{"formula": "wurtzite zinc oxide", "sg": "P6_3mc", "case": "(Ga_Zn–V_Zn) defect complex, charge +1, spin 1, about Cs symmetry, nucleus: Zn with 4 O at 1.94 to 2.00 Å, 2.0 Å from the atom with the most spin, mean of 2 alike, the lower in isotropic coupling's size of 2 such", "xc": "DD-PBE0 on HSE06 geometries", "remark": "the isotropic part lacks core polarization", "isotropic ⁶⁷Zn hyperfine coupling a [MHz]": -9.28, "axial ⁶⁷Zn hyperfine coupling b (A∥ = a + 2b) [MHz]": -0.90}